harmonic transition-state theory on optB88-vdW//rev-vdW-DF2 gives the reaction CuH* → Cu* + H* on Al/Cu-terminated η2-CuAl(001) (axes b < c < a) (remark: the same calculation in rev-vdW-DF2 missed its lab check on barriers) a log10 of the forward rate coefficient in s⁻¹ at 200 °C of 3.0, a log10 of the forward rate coefficient in s⁻¹ at 300 °C of 4.8, a log10 of the forward rate coefficient in s⁻¹ at 400 °C of 6.1 and a lg(k<sub>rev</sub>/s⁻¹) at 300 °C, site-normalised, unit coverages of 8.5.

GGA-PBEsol gives rutile TiO2 with 1 La for Ti and 1 Sb for Ti in 16 formula units (lowest arrangement found, stress-free, space group P1, the ideal rutile cell's axes a ≤ b) (remark: not checked against measurements; the rutile cell is partly reconstructed; the rutile cell can't hold a distortion that may lower it; undoped rutile TiO2 comes out much too soft; includes local shifts around the defects) a mean Ti polar displacement along the a axis of 0.067 Å, a mean polar displacement Δ_Ti along b of 0.006 Å and an average polar displacement of Ti along c of 0.036 Å.

HSE gives Mg on the Zr site adjacent to Nb on the Zr site in m-zirconium dioxide (charge -2, spin 1/2, about C1 symmetry, nucleus: Mg with 6 O at 2.04 to 2.28 Å, part of the defect, 3.16 Å from the atom with the most spin) a C<sub>Q</sub>(²⁵Mg) of 3.54 MHz, an EFG asymmetry parameter η of 0.26, a net spin within the atom's Voronoi cell of 0.001 electrons and a net s-electron spin within the atom's projector augmented-wave sphere of 0.001 electrons.

HSE gives Mg on Ti's site next to a vacancy of O in tetragonal SrTiO3 (I4/mcm) (charge +1, spin 1/2, on the O site with 4 Sr and 2 Ti at a mean 2.49 Å, about C1 symmetry, nucleus: Sr with 11 O at 2.60 to 2.84 Å, 2.6 Å from the atom with the most spin) (remark: this charge is never the stable one; some of the distortion may be the host's own; the isotropic part lacks core polarization) a ⁸⁷Sr Fermi contact constant a of 5.80 MHz and a ⁸⁷Sr anisotropic hyperfine coupling b (A∥ = a + 2b) of -0.37 MHz.

RPBE//r2SCAN+rVV10 predicts that the reaction Al* + F* + Hacnac(g) → Al(acnac)* + HF(g) (acnac = 4-iminopent-2-en-2-olate) at the added Al atom (originally bonded to 5 F) on α-AlF3(01-12) with one added AlF3 unit (1.92 nm² cell) (remark: not checked against measurements; a state may be metastable) has a reaction energy of ligand uptake of 0.30 eV.

HISS + transition-state theory with a kT/h prefactor gives a near-interface Ge dangling bond backed by three Ge, GeO<sub>2</sub> on Ge(001) (1.5 Å into the Ge from interface 2, total charge 0, reaction: Ge-H + HF → Ge-F + H2) (remark: one path at one site in one model; the reactants have a lower arrangement; not checked against measurements) a lg(k<sub>f</sub>/s⁻¹), ZPE-corrected, at 125 °C of -10.2 and a lg(k<sub>f</sub>/s⁻¹), ZPE-corrected, at 400 °C of -0.5.

PBEsol on HSE06 geometries predicts that an O vacancy (charge +2; 6.5 Å into the amorphous InGa3Zn2O8 from the interface; nearest its centre are O at 1.5 Å, Ga at 2.0 Å and In at 2.4 Å) in a stack of amorphous InGa<sub>3</sub>Zn<sub>2</sub>O<sub>8</sub> with an amorphous Al<sub>2</sub>O<sub>3</sub> overlayer (remark: atoms' shifts narrowly missed their lab check; one small model of the interface; includes a wider rearrangement of the stack; atoms move off their sites) has a defect-induced O 1s XPS binding energy shift in the initial-state approximation for the one atom of the higher-valued of 2 types located 2.9 Å from the center of the defect of 1.15 eV, a defect-induced O 1s core-level binding-energy shift without final-state effects, for an individual atom 3.0 Å from the defect centre of 0.39 eV, a defect-induced Ga 2p core-level binding-energy shift without final-state effects, for an individual atom 3.1 Å from the defect centre of 0.40 eV, a defect-induced In 3d core-level binding-energy shift without final-state effects, for an individual atom 3.3 Å from the defect centre of 0.30 eV, a defect-induced O 1s core-level binding-energy shift without final-state effects, for an individual atom 3.3 Å from the defect centre of 0.94 eV and an initial-state O 1s BE shift due to the defect for the atom with the lower of 2 distinct values 3.4 Å from its center of 0.40 eV.

r²SCAN predicts that a Ga atom (bonded to 5 O; 3.94 Å from the defect) at an O vacancy (charge 0; the missing O was bonded to 1 In, 1 Ga and 1 Zn; nearest metals In at 1.8 Å, Ga at 2.0 Å, Zn at 2.2 Å, In at 3.3 Å and In at 3.5 Å) in amorphous 2:3:1 indium-gallium-zinc oxide (remark: such values missed their lab check; a learned potential made the glass; includes a lasting rearrangement of the glass) has a nuclear quadrupole coupling constant C_Q of ⁷¹Ga of -22.1 MHz and an EFG asymmetry parameter η of 0.71.